Calculated properties

- the gas-phase dissociation SiMe2Ph⁺ → SiMe2 + Ph⁺: ωB97M-V//ωB97X-D3(BJ) (remark: not checked against measurements) dissociation energy (T = 0 K) 5.39 eV
- gas-phase dissociation SiCpCl2⁻ → SiCl2⁻ + Cp: ωB97M-V//ωB97X-D3(BJ) (remark: not checked against measurements) dissociation energy (T = 0 K) 2.77 eV